First-principles data

Q: What does mBEEF give for CsKSe (#131)?
A: The formation energy is -1.20 eV per atom.

Q: What does GGA-PBEsol give for YCuTe2 (P-3m1)?
A: The formation energy is -0.84 eV per atom.

Q: What does vdW-DF2 give for B2PN (#122)?
A: The formation energy is -0.37 eV per atom.

Task: estimate the GGA-PBEsol result for MgZnHg2S4 (#8).
Answer: formation energy -0.64 eV per atom

Task: estimate the HSE result for CuTaN2 (P4/mmm) (remark: doubtful: it includes the strain energy of another functional's geometry).
Answer: formation energy -0.25 eV per atom

Task: estimate the r²SCAN result for AlB3P2As2 (#156).
Answer: formation energy -0.14 eV per atom

Task: estimate the GGA-PBEsol result for PbPtO4 (#10).
Answer: formation energy -0.73 eV per atom

Task: estimate the PET-OMat-S (machine-learned potential) result for CaMgLaAg (P4mm).
Answer: formation energy -0.19 eV per atom